{"formula": "Sc2GaLaO6", "sg": "R3", "case": "(10-10) biaxial strain, ε = -3.6%", "xc": "vdW-DF-cx", "calculated band gap [eV]": 4.16}